Simulation summary

amorphous 27.4In<sub>2</sub>O<sub>3</sub>–28GeO<sub>2</sub>–24.2SnO<sub>2</sub>–20.4SiO<sub>2</sub> (mol%) by r²SCAN+rVV10 (remark: a learned potential made the glass) → specific mass 5.54 g/cm^3
amorphous 71.8TiO<sub>2</sub>–16Ta<sub>2</sub>O<sub>5</sub>–12.2Bi<sub>2</sub>O<sub>3</sub> (mol%) by r²SCAN+rVV10 (remark: a learned potential made the glass) → specific mass 6.06 g/cm^3
amorphous 14.3Al<sub>2</sub>O<sub>3</sub>–18.3PbO–8SiO<sub>2</sub>–59.4TeO<sub>2</sub> (mol%) by r²SCAN+rVV10 (remark: a learned potential made the glass) → gravimetric density 5.364 g/cm^3, Young's modulus 50.296 GPa, ⟨CN_cation⟩ 4.359, bond length averaged over all bonds 2.018 Å, energy of formation ΔE<sub>f</sub> -1.764 eV atom⁻¹
amorphous Ni59Ti41 by r²SCAN (remark: a learned potential made the glass) → gravimetric density 6.999 g/cm^3, average atomic coordination 12.28, bond length averaged over all bonds 2.637 Å, energy of formation ΔE<sub>f</sub> -0.320 eV atom⁻¹
amorphous 75.8SiO<sub>2</sub>–14.3La<sub>2</sub>O<sub>3</sub>–9.9Al<sub>2</sub>O<sub>3</sub> (mol%) by a learned potential → specific mass 3.303 g/cm^3, total atomic number density 67.803 atoms/nm³, ⟨CN_cation⟩ 4.684
a-Si<sub>20</sub>S<sub>80</sub> by r²SCAN+rVV10 (remark: a learned potential made the glass) → gravimetric density 1.867 g/cm^3, Young's modulus 8.596 GPa, average atomic coordination 2.397, bond length averaged over all bonds 2.113 Å, energy of formation ΔE<sub>f</sub> -0.348 eV atom⁻¹
a-Sb<sub>55</sub>S<sub>17</sub>Te<sub>17</sub>Se<sub>11</sub> by r²SCAN+rVV10 (remark: a learned potential made the glass) → gravimetric density 5.487 g/cm^3, Young's modulus 25.104 GPa, average atomic coordination 2.729, bond length averaged over all bonds 2.759 Å, energy of formation ΔE<sub>f</sub> -0.055 eV atom⁻¹
amorphous 90.7HfO<sub>2</sub>-9.3Ta<sub>2</sub>O<sub>5</sub> (mol%) by r²SCAN+rVV10 (remark: a learned potential made the glass) → gravimetric density 9.177 g/cm^3, Young's modulus 139.065 GPa, ⟨CN_cation⟩ 6.296, bond length averaged over all bonds 2.083 Å, energy of formation ΔE<sub>f</sub> -3.585 eV atom⁻¹